DFT results

## α-cristobalite SiO2(101) with 4.9 single silanols per nm², band of the Si-O stretch of OH bonded to Si (mixed with the motion of the slab's own bonds; the higher in wavenumber of 2 such; one mode per cell) at the reacting site after the step O-Ru(C5H5)* + H2O → O-Ru(OH)* + CpH (earlier: RuCp2 binds at O-H and loses Cp as CpH), 1.6 nm² cell
r2SCAN+rVV10 results
remark: not checked against measurements; the product may have lower forms
surface-normal component of the infrared intensity per cell: 48 km/mol